Computed values

At the HISS level, Hf₄Sb₂AsP (space group P3̄m1, no. 164) shows a volume of 20.8 Å³/atom.

According to HSE12s, TaCo (space group P4/mmm, no. 123) (remark: doubtful: a missing or small moment may come from starting with too little spin, or none) has a volume of 13.8 Å³/atom.

According to DFT (PBEsol), Al3B2As5 (space group I-4m2) has a volume of 18.9 Å³/atom.

At the MACE-MPA-0+D3(BJ) (machine-learned potential) level, Mg₂CuGaSe₄ (space group I4̄, no. 82) (external pressure of 4 GPa) shows a volume of 22.4 Å³/atom.

According to DFT-LDA, VNi7 (space group Fm-3m) (+1% biaxial strain in the (001) plane) (remark: doubtful) has a volume of 10.3 Å³/atom.

At the BEEF-vdW level, Ca2MnBr6 (space group R-3) shows a volume of 33.6 Å³/atom.

At the PET-OMat-S (machine-learned potential) level, Ag₂HgGeSeTe₃ (space group Cm, no. 8) (ordered, space group Cm, 50% unlike pairs) shows a volume of 31.8 Å³/atom.

At the PET-OMat-S (machine-learned potential) level, Ga7P2As3Sb2 (space group Cm) shows a volume of 24.6 Å³/atom.

At the PET-OMAD-S (machine-learned potential) level, La₃SnN₂ (space group I4/mmm, no. 139) (external pressure of 2 GPa) shows a volume of 23.6 Å³/atom.

According to r2SCAN meta-GGA, MgMn3SeSTe2 (space group Cm) has a volume of 28.0 Å³/atom.

At the HSE06 hybrid DFT level, BaLuP2O8 (space group P-3m1) (at 8 GPa) shows a volume of 14.4 Å³/atom.

According to vdW-DF-cx, PtCu₃Al (space group Imm2, no. 44) has a volume of 12.8 Å³/atom.

According to r2SCAN meta-GGA, SrPbMo2O8 (space group I-4) (+1.6% uniaxial strain along [001]) has a volume of 14.9 Å³/atom.

At the MACE-MPA-0 (machine-learned potential) level, ZrTiN2H2 (space group P4mm) shows a volume of 10.5 Å³/atom.

According to GAM, InSbSe₂ (space group P4/mmm, no. 123) has a volume of 28.8 Å³/atom.

At the MACE-MPA-0 (machine-learned potential) level, Fe₂CoPt₂Ni₃ (space group Pmmm, no. 47) (-2.25% [100] uniaxial strain) shows a volume of 12.5 Å³/atom.